Ba2GaGeN in P21/m; r2SCAN, with independent particles; film k at 248 nm: 1.73; film refractive index at 248 nm: 1.87
1T-tungsten disulfide, (10-10) facet; r2SCAN+rVV10 (remark: perhaps lowered by a distortion); surface energy σ: 0.24 J/m^2
β-HfMo2O8 in C2/c; HSE06, on the structure from r2SCAN; high-frequency dielectric constant (HSE06): 4.19
YCu2Ge2 in I4/mmm; r²SCAN; bulk modulus B_0: 111 GPa
monoclinic potassium hexafluoroyttrate; r2SCAN0; static dielectric constant ε_0: 9.5
Ca5CuO6 in #12; r2SCAN+U, with HSE06's ε∞; highest zone-centre vibrational frequency including the LO shift: 609 cm-1; static birefringence Δn(0): 1.43
Ca4Pd3 in #15, spin-unpolarized; r²SCAN; volume per atom: 25.5 Å^3/atom
LuYO2(O2) in #8; HSE06; calculated band gap: 5.88 eV
NiTiF6 in #148; r2SCAN+U; D_calc: 3.63 g/cm^3; energy above the lowest-energy combination of other phases: -45 meV per atom
PbSb2O6-type calcium metaantimonate; HSE06; calculated band gap: 4.82 eV [lab value: band gap 3.6 eV (layered structure)]
SnTe3 in P21/m; r2SCAN+rVV10; bulk modulus B_0: 22 GPa
orthorhombic Fe3B in Pnma; r²SCAN; volume per atom: 9.9 Å^3/atom
Ti3WN4 in #221; Meep, on r2SCAN; ER of the wire-grid polarizer (WGP) at 193 nm: 31.2 dB; transmission of the wire grid at 193 nm: 26 %
Cu2CdSiSe2S2 in #5; r2SCAN's bands fitted to HSE06's (with spin-orbit coupling); E_g used (HSE06+SOC): 1.86 eV
Li3Cu4Al2 in #164, (0001) facet; r²SCAN; WF: 2.66 eV
Fe3Al13 in #161; r²SCAN; r2SCAN plasma frequency: 2.00 eV; 300 K resistivity of 8-nm-wide square nanowires calculated with the r²SCAN functional: 144.5 micro-ohm cm; phonon-limited resistivity at 77 K from the Ziman formula (r2SCAN): 24.48 micro-ohm cm; Drude mean free time of electrons at 300 K from the r2SCAN functional: 6.6 fs; phonon-limited (1/ρ)(dρ/dT) at T = 300 K from r2SCAN: 0.383 % per K; ρ_max/ρ_min over crystal directions in r2SCAN: 2.18